Calculated properties

formula & space group & case & theory & calculated gap at face [eV] \\
\hline
Ag2MgSiS4 & I-4 & (110) surface, ending in half a plane of AgMg over S & DFT (r2SCAN) & 2.10 \\
MnFeF5 & C2/c & (10-2) surface plane, terminated by F over MnFeF3 & r2SCAN+U & 1.59 \\
Na6MnO4 & P63mc & (11-20) surface, ending in Na (out of NaO) over O (out of NaO) and Na & r2SCAN+U & 0.42 \\
Y2Be2GeO7 & P-42_1m & (201) surface plane, terminated by half a plane of O over half a plane of O and O & DFT (r2SCAN) & 4.21 \\
Ca2SbF & Cmce & (110) surface plane, terminated by Sb over Ca & r2SCAN+rVV10 & 1.10 \\
BaGeSiS4 & P2_1/m & (10-1) surface plane, terminated by S over Ba & r2SCAN+rVV10 & 2.76 \\
BaS & Pm-3m & (211) surface plane, terminated by half a plane of BaS over BaS & r2SCAN+rVV10 & 1.87 \\
KCoP3O9 & P-6c2 & (11-20) surface plane, terminated by 2 O (out of 5 O) over half a plane of P2O4, O, P, 3 O (out of 5 O) and P & r2SCAN+U & 3.17 \\
Ti3V2O9 & C2/c & (100) surface plane, terminated by O over Ti & r2SCAN+U & 0.90 \\
ordered Hf0.5Zr0.5O2 & I4_1md & (100) surface plane, terminated by O over HfZrO2 & DFT (r2SCAN) & 3.75 \\
MgNiO2 & I4_1/amd & (101) surface plane, terminated by NiO over MgO & r2SCAN+U & 3.07 \\
BaPtF6 & R-3m & (11-20) surface plane, terminated by 2 F over BaPtF2 & DFT (r2SCAN) & 2.87 \\
Ba2CrNbO6 & P6_3/mmc & (11-22) surface plane, terminated by O (out of BaO3) over half a plane of BaO, O, Nb, BaO2 (out of BaO3), Cr, BaO3, Cr, BaO3, Nb, O, BaO, O, Nb, BaO3 and Cr & r2SCAN+U & 1.58 \\
YVO3 & Pnma & (100) surface, ending in 2 O over Y & r2SCAN+U & 0.97 \\
CsNaMoO4·2H2O & P2_12_12_1 & (001) surface plane, terminated by O over O and H & DFT (r2SCAN) & 4.65 \\
orthorhombic CaZrO3 & Pnma & (100) surface plane, terminated by 2 O over CaO & DFT (r2SCAN) & 4.23 \\